When a wurtzite-type Al$_{0.67}$Sc$_{0.33}$N(0001) capacitor with Ti-terminated TiN(111) electrodes at zero bias (8 cation planes thick, ordered alloy with zigzag chains of the rarer cation, rock-salt TiN strained to fit the film, abrupt single-domain model, with Mo in place of the metal of the electrode's first plane at its top interface, polarized toward the top interface, at the interface that the polarization points toward) is calculated with r2SCAN+rVV10 (remark: not checked against measurements; the electrode is strained by up to 5.6%), the areal density of Sc(film)–Mo(electrode) contacts is 25.3 per nm², the minimum distance between Sc in the film and Mo in the electrode is 2.79 angstrom, the ⟨d⟩ of Sc(film)–Mo(electrode) contacts is 3.65 angstrom, the areal density of Al(film)–Mo(electrode) contacts is 21.7 per nm², the minimum distance between Al in the film and Mo in the electrode is 2.92 angstrom and the ⟨d⟩ of Al(film)–Mo(electrode) contacts is 3.00 angstrom.